compound & symmetry & method & remark & result \\
\hline
Ag$_5$(AsO$_4$)F$_2$ & Amm2, #38 & HSE06 with spin–orbit coupling & - & intrinsic carrier density at 600 K 1.5e+15 cm^-3; intrinsic carrier density at 900 K 1.1e+17 cm^-3 \\
half-Heusler ZrNiGe & F$\bar{4}$3m, #216 & r²SCAN with spin–orbit coupling & The undoped crystal's own electrons and holes change the coefficient by 10 μV/K or more up to 10¹⁸ per cm³ at 600 K and up to 10¹⁹ at 900 K, and the second set's often at heavier doping and lower temperature too. Those values, of which some even have their sign reversed, hang on the gap, and on giving electrons and holes the same relaxation time. HSE06 gives these bands a gap of 0.82 eV & intrinsic carrier density at 600 K 1.1e+17 cm^-3; intrinsic carrier density at 900 K 2.8e+18 cm^-3 \\
Cs$_2$Te$_3$ & Cmc2$_1$, #36 & r²SCAN with spin–orbit coupling & The undoped crystal's own electrons and holes change the coefficient by 10 μV/K or more up to 10¹⁸ per cm³ at 600 K and up to 10¹⁹ at 900 K, and the second set's often at heavier doping and lower temperature too. Those values, of which some even have their sign reversed, hang on the gap, and on giving electrons and holes the same relaxation time. r2SCAN usually makes a gap too narrow. HSE06 gives these bands a gap of 1.08 eV & intrinsic carrier density at 600 K 1.6e+17 cm^-3; intrinsic carrier density at 900 K 3.2e+18 cm^-3 \\
InSiTe3 & C2/m & r²SCAN with spin–orbit coupling & The undoped crystal's own electrons and holes change the coefficient by 10 μV/K or more up to 10¹⁸ per cm³ at 600 K and up to 10¹⁹ at 900 K, and the second set's often at heavier doping and lower temperature too. Those values, of which some even have their sign reversed, hang on the gap, and on giving electrons and holes the same relaxation time. r2SCAN usually makes a gap too narrow. HSE06 gives these bands a gap of 0.91 eV & intrinsic carrier density at 600 K 1.4e+17 cm^-3; intrinsic carrier density at 900 K 2.9e+18 cm^-3 \\
lanthanum titanium oxynitride & I2$_1$2$_1$2$_1$, #24 & r²SCAN with spin–orbit coupling & - & intrinsic carrier density at 900 K 1.7e+16 cm^-3 \\
ordered Hg$_{0.75}$Cd$_{0.25}$Te & Pmn2$_1$, #31 & r²SCAN with spin–orbit coupling & The undoped crystal's own electrons and holes change the coefficient by 10 μV/K or more up to 10¹⁹ per cm³ at 300 K, up to 10¹⁹ at 600 K and up to 10²⁰ at 900 K, and the second set's often at heavier doping and lower temperature too. Those values, of which some even have their sign reversed, hang on the gap, and on giving electrons and holes the same relaxation time. r2SCAN can close a real gap & intrinsic carrier density at 300 K 8.9e+17 cm^-3; intrinsic carrier density at 600 K 3.4e+18 cm^-3; intrinsic carrier density at 900 K 7.7e+18 cm^-3 \\
Ag2Ga2GeO6 & C2/m & r²SCAN with spin–orbit coupling & - & intrinsic carrier density at 900 K 1.7e+16 cm^-3 \\
Ir2TaScSb2 & Pmn21, no. 31 & r²SCAN with spin–orbit coupling & The undoped crystal's own electrons and holes change the coefficient by 10 μV/K or more up to 10¹⁹ per cm³ at 900 K, and the second set's often at heavier doping and lower temperature too. Those values hang on the gap, and on giving electrons and holes the same relaxation time. HSE06 gives these bands a gap of 1.12 eV & intrinsic carrier density at 600 K 5.1e+16 cm^-3; intrinsic carrier density at 900 K 1.1e+18 cm^-3 \\
calcium digermanide & P$\bar{3}$m1, #164 & r²SCAN with spin–orbit coupling & The undoped crystal's own electrons and holes change the coefficient by 10 μV/K or more up to 10²⁰ per cm³ at 300 K, up to 10²⁰ at 600 K and up to 10²⁰ at 900 K, and the second set's often at heavier doping and lower temperature too. Those values, of which some even have their sign reversed, hang on the overlap, and on giving electrons and holes the same relaxation time. r2SCAN can close a real gap. HSE06 gives these bands no gap & intrinsic carrier density at 300 K 3.3e+20 cm^-3; intrinsic carrier density at 600 K 3.5e+20 cm^-3; intrinsic carrier density at 900 K 4e+20 cm^-3 \\
PdPtS2 & Pmmm & HSE06 with spin–orbit coupling & - & intrinsic carrier density at 600 K 5.6e+15 cm^-3; intrinsic carrier density at 900 K 3.2e+17 cm^-3 \\
MgBeSi$_2$As$_4$ & I$\bar{4}$, #82 & HSE06 with spin–orbit coupling & - & intrinsic carrier density at 900 K 1.8e+15 cm^-3 \\
CsK2Sb & Fm-3m & HSE06 with spin–orbit coupling & - & intrinsic carrier density at 900 K 3.7e+15 cm^-3 \\
NaZnAs & P4/nmm, #129 & r²SCAN with spin–orbit coupling & The undoped crystal's own electrons and holes change the coefficient by 10 μV/K or more up to 10¹⁸ per cm³ at 900 K, and the second set's often at heavier doping and lower temperature too. Those values hang on the gap, and on giving electrons and holes the same relaxation time. r2SCAN usually makes a gap too narrow & intrinsic carrier density at 600 K 1.1e+16 cm^-3; intrinsic carrier density at 900 K 3.7e+17 cm^-3 \\
Ba$_2$SiTe$_4$ & P2$_1$/m, #11 & HSE06 with spin–orbit coupling & - & intrinsic carrier density at 900 K 4.2e+15 cm^-3 \\
ZnInAlSe$_4$ & I$\bar{4}$, #82 & r²SCAN with spin–orbit coupling & - & intrinsic carrier density at 900 K 5.3e+14 cm^-3 \\
NdRbTe2 & R-3m, no. 166 & HSE06 & - & intrinsic carrier density at 900 K 8.8e+14 cm^-3 \\
vacancy-ordered double perovskite cesium platinum iodide & - & HSE06 with spin–orbit coupling & - & intrinsic carrier density at 600 K 5.6e+15 cm^-3; intrinsic carrier density at 900 K 3.3e+17 cm^-3 \\
Bi$_2$Ge$_3$Se$_6$ & R3m, #160 & r²SCAN with spin–orbit coupling & The undoped crystal's own electrons and holes change the coefficient by 10 μV/K or more up to 10²⁰ per cm³ at 300 K, up to 10²¹ at 600 K and up to 10²¹ at 900 K, and the second set's often at heavier doping and lower temperature too. Those values, of which some even have their sign reversed, hang on the overlap, and on giving electrons and holes the same relaxation time. r2SCAN can close a real gap. HSE06 gives these bands no gap & intrinsic carrier density at 300 K 3.2e+20 cm^-3; intrinsic carrier density at 600 K 3.8e+20 cm^-3; intrinsic carrier density at 900 K 4.6e+20 cm^-3 \\
BaIn$_2$As$_2$ & P2/m, #10 & HSE06 with spin–orbit coupling & - & intrinsic carrier density at 600 K 1.5e+16 cm^-3; intrinsic carrier density at 900 K 2.9e+17 cm^-3 \\
AsTe & P$\bar{3}$m1, #164 & HSE06 with spin–orbit coupling & - & intrinsic carrier density at 300 K 1.6e+19 cm^-3; intrinsic carrier density at 600 K 4.3e+19 cm^-3; intrinsic carrier density at 900 K 8e+19 cm^-3 \\
BiCuZrS$_4$ & Imma, #74 & r²SCAN with spin–orbit coupling & The undoped crystal's own electrons and holes change the coefficient by 10 μV/K or more up to 10¹⁹ per cm³ at 600 K and up to 10²⁰ at 900 K, and the second set's often at heavier doping and lower temperature too. Those values, of which some even have their sign reversed, hang on the gap, and on giving electrons and holes the same relaxation time. r2SCAN usually makes a gap too narrow. HSE06 gives these bands a gap of 0.87 eV & intrinsic carrier density at 300 K 5.8e+15 cm^-3; intrinsic carrier density at 600 K 9.3e+17 cm^-3; intrinsic carrier density at 900 K 8.2e+18 cm^-3 \\
CaTiN$_2$ & Pmmn, #59 & r²SCAN with spin–orbit coupling & The undoped crystal's own electrons and holes change the coefficient by 10 μV/K or more up to 10¹⁸ per cm³ at 900 K, and the second set's often at heavier doping and lower temperature too. Those values hang on the gap, and on giving electrons and holes the same relaxation time. r2SCAN usually makes a gap too narrow. HSE06 gives these bands a gap of 1.84 eV & intrinsic carrier density at 600 K 1.6e+15 cm^-3; intrinsic carrier density at 900 K 1e+17 cm^-3 \\
TlLuTe2 & R-3m & HSE06 with spin–orbit coupling & - & intrinsic carrier density at 600 K 1.8e+16 cm^-3; intrinsic carrier density at 900 K 4.4e+17 cm^-3 \\
AuAsTeO6 & P-31c & r²SCAN with spin–orbit coupling & The undoped crystal's own electrons and holes change the coefficient by 10 μV/K or more up to 10²¹ per cm³ at 300 K, up to 10²¹ at 600 K and up to 10²¹ at 900 K, and the second set's often at heavier doping and lower temperature too. Those values, of which some even have their sign reversed, hang on the overlap, and on giving electrons and holes the same relaxation time. r2SCAN can close a real gap & intrinsic carrier density at 300 K 2.3e+20 cm^-3; intrinsic carrier density at 600 K 3.2e+20 cm^-3; intrinsic carrier density at 900 K 4.1e+20 cm^-3 \\